Bi7Ga16CrS32 (I4) was studied in r²SCAN, where its K0 equals 26 GPa.
HfTi2Tc (Immm) was studied in r²SCAN, where its E_form equals -0.33 eV per atom.